Simulation summary

r2SCAN gives Zr8C2N3 (C2/m, #12) an intrinsic (phonon-limited) resistivity along the easy transport direction at 300 K of 57.58 μΩ cm.
r2SCAN gives Na2BaO (P4/nmm, #129) an intrinsic (phonon-limited) resistivity along the easy transport direction at 300 K of 5.74 μΩ cm, an electrical resistivity anisotropy ratio (max/min) of 545.74, a Ziman resistivity ρ_e-ph at T = 77 K (r²SCAN) of 1.61 μΩ cm, a temperature coefficient of resistivity (TCR) due to electron-phonon scattering at 300 K, calculated with r2SCAN of 0.352 % per K, a Drude momentum relaxation time at T = 300 K calculated with r²SCAN of 40.3 fs and a r2SCAN plasma frequency of 3.76 eV.
PBEsol predicts that Mg10N (P-3m1) has an intrinsic (phonon-limited) resistivity along the easy transport direction at 300 K of 6.92 μΩ cm, an electrical resistivity anisotropy ratio (max/min) of 3.46, a phonon contribution to the electrical resistivity at 77 K (Ziman formula) of 1.17 μΩ cm, a phonon-limited (1/ρ)(dρ/dT) at T = 300 K of 0.379 % per K, a Drude transport lifetime τ_tr at T = 300 K of 19.4 fs and a PBEsol plasma energy of 5.28 eV.
r2SCAN gives Sc2TiN3 (I4/mmm) an intrinsic (phonon-limited) resistivity along the easy transport direction at 300 K of 14.80 μΩ cm.
r2SCAN gives PmMgGe (I4/mmm, #139) an intrinsic (phonon-limited) resistivity along the easy transport direction at 300 K of 38.13 μΩ cm.
PBEsol predicts that Zr4BeB7 (P-6m2, #187) has an intrinsic (phonon-limited) resistivity along the easy transport direction at 300 K of 8.69 μΩ cm, an electrical resistivity anisotropy ratio (max/min) of 1.34, a phonon contribution to the electrical resistivity at 77 K (Ziman formula) of 0.49 μΩ cm, a phonon-limited (1/ρ)(dρ/dT) at T = 300 K of 0.508 % per K, a Drude transport lifetime τ_tr at T = 300 K of 24.9 fs and a PBEsol plasma energy of 4.55 eV.
PBEsol gives Sc2SnN (P63/mmc, #194) an intrinsic (phonon-limited) resistivity along the easy transport direction at 300 K of 10.26 μΩ cm, an electrical resistivity anisotropy ratio (max/min) of 4.51, a phonon contribution to the electrical resistivity at 77 K (Ziman formula) of 1.37 μΩ cm, a phonon-limited (1/ρ)(dρ/dT) at T = 300 K of 0.417 % per K, a Drude transport lifetime τ_tr at T = 300 K of 21.9 fs and a PBEsol plasma energy of 4.01 eV.
PBEsol predicts that rutile-type RhO2 has an intrinsic (phonon-limited) resistivity along the easy transport direction at 300 K of 9.63 μΩ cm, an electrical resistivity anisotropy ratio (max/min) of 1.29, a phonon contribution to the electrical resistivity at 77 K (Ziman formula) of 0.51 μΩ cm, a phonon-limited (1/ρ)(dρ/dT) at T = 300 K of 0.533 % per K, a Drude transport lifetime τ_tr at T = 300 K of 33.7 fs and a PBEsol plasma energy of 3.74 eV.